Calculated properties

Ta3NbO10 in No. 8; PET-OMat-S (machine-learned potential); volume 14.2 Å³/atom
TlGaPAs in P3m1; DFT (PBEsol); volume 24.8 Å³/atom